Simulation summary

Ni3InAl2 (P4/mmm, #123) / SCAN+rVV10 / ΔEf: -0.56 eV per atom